First-principles data

According to r2SCAN, YMoC2 (Pnma) has a formation energy of -0.36 eV per atom. At the r2SCAN level, TiIrAl (Pnma) shows a density of 9.59 g/cm³, an energy above competing phases of 74 meV/atom, a cohesive energy of 6.02 eV/atom and a states at Fermi level of 0.35 per eV per atom. At the r2SCAN level, KCuF4 (Cmcm) shows a volume of 14.4 Å³ per atom. At the HSEsol level, RbHgAuI6 (I-4m2) shows a volume of 48.5 Å³ per atom. According to r2SCAN, Si2AsPH2 (Pm) has a density of 2.30 g/cm³ and a cohesive energy of 3.45 eV/atom. At the r²SCAN+rVV10 level, RbOH·3H2O (Amm2) shows a density of 2.48 g/cm³, an energy above competing phases of 14 meV/atom and a cohesive energy of 3.58 eV/atom. According to r2SCAN, La2NiPd (Amm2) (spin polarization neglected) has a bulk modulus of 65 GPa. According to r²SCAN+U, NaLiCrO3 (Cc) (remark: the magnetic order is undecided) has a largest atomic moment of 1.59 μB, a magnetisation of 0.34 T and a lead of parallel spins over the best other order of -0.2 meV per magnetic atom. According to a constant relaxation time in r²SCAN with spin-orbit coupling, TlCuSb2Te4 (Cmc21) (temperature: 300, doping: 20) has a Seebeck coefficient with 10²⁰ electrons per cm³ at 300 K from the bands alone of -80 μV/K and a Seebeck coefficient with 10²⁰ holes per cm³ at 300 K from the bands alone of 166 μV/K. At the PBE level, SrMg2N2 (P-3m1) shows a formation energy of -0.68 eV per atom. According to r²SCAN0, LiBeF3 (C2/c) has a theoretical band gap of 12.01 eV. According to HSE06, AgReF6 (R-3) has a theoretical least direct gap of 1.76 eV. According to r2SCAN, Fe7Pd (Im-3m) has a theoretical band gap of 0.00 eV. According to r2SCAN, Mn2Ir2Al (I4/mmm) has a gain of a non-collinear order over the lowest collinear one of 4.8 meV per magnetic atom, a gain of a non-collinear order with the crystal held of 4.0 meV per magnetic atom, a gain of a non-coplanar order over the lowest flat or collinear one of 0.0 meV per magnetic atom, a gain of the lowest order found, collinear or not, over the try's own of 4.8 meV per magnetic atom, an angle between the nearest spins that lie on no one line of 118 ° and a net moment per magnetic atom with spins free to turn of 0.00 μB. According to r²SCANh, LiNbN2 (Fdd2) has a volume of 10.1 Å³ per atom. At the r²SCAN+D4 level, WMoTe4 (P-3m1) shows a formation energy of -0.20 eV per atom.